DFT results

Crystal, Symmetry, Theory, low-frequency dielectric constant
WTaNaO₆, P3, r2SCANh, 14.9